Simulation summary

Task: estimate the RPBE result for Sc2InAlN4 (Cm).
Answer: computed band gap 1.4 eV